formula & case & functional & remark & result \\
\hline
hfac loss from SiOC(CF$_3$)(CHC(CF$_3$)(O))* to give Si* and hfac* on Ir(100) & hfac: hexafluoroacetylacetonate & r²SCAN+rVV10//rev-vdW-DF2 & the same calculation in rev-vdW-DF2 missed its lab check & activation barrier relative to the adsorbed reactant 0.49 eV \\
the aqueous cleavage of the Si-F bond of Si(OH)3-F by acid hydrolysis with H3O⁺ & 4 further explicit waters, etchant at 1 mol/L, associative path & PBE0-D3(BJ)/SMD//B3LYP-D4 & this method missed its lab check; probably too high, as the hydronium must stay beside the bond & Gibbs energy of activation at 25 °C taken as the largest increase from the reactants or any preceding minimum 87.3 kJ/mol; log₁₀(k$_{TST}$/s⁻¹) per bond (25 °C, [etchant] = 1 M) -2.5 \\
a-In-Zn-O (cation ratio In:Zn = 1:1) & O atom (bonded to 2 In and 2 Zn at 1.94 to 2.31 Å), quenched structure 6, no defects & LAK on r²SCAN geometries & such values missed their lab check; a learned potential made the glass & ¹⁷O C_Q 3.10 MHz \\
bare anatase TiO$_2$(101) & reaction SiCl4 → SiCl3* + Cl* (dissociative adsorption), lateral cell size 1.16 nm² & rev-vdW-DF2//r²SCAN+rVV10 & r2SCAN+rVV10 missed its lab check on barriers; a barrierless path may exist & forward barrier from the adsorbed state 0.26 eV; barrier height measured from the separated reactants -0.29 eV; reverse activation barrier E$_a$,r 1.06 eV; overall kinetic barrier (largest E$_{later}$ − E$_{earlier}$ over all pairs of states) 0.26 eV \\